{"compound": "CsCr2Cl6", "space_group": "P-31m", "method": "r²SCAN+U+rVV10", "formation energy per atom [eV/atom]": -1.6}
{"compound": "orthorhombic Au2Pd2Ca7", "space_group": "Imm2, orthorhombic", "method": "DFT (r2SCAN)", "Ca–Pd nearest-neighbor distance [Å]": 2.94, "Ca–Au nearest-neighbor distance [Å]": 3.04}
{"compound": "tetragonal CdMgS2", "space_group": "I-42d, tetragonal", "method": "DFT (r2SCAN)", "occupation n_4d per Cd atom": 10, "occupied Cd 4d band centre relative to the VBM [eV]": -7.14, "occupation n_3p per S atom": 5.4, "occupied S 3p band centre relative to the VBM [eV]": -1.60}
{"compound": "orthorhombic Ga4Sc", "space_group": "Imma, orthorhombic", "method": "DFT (r2SCAN)", "average QTAIM charge of Sc [e]": 1.45, "average QTAIM charge of Ga [e]": -0.36}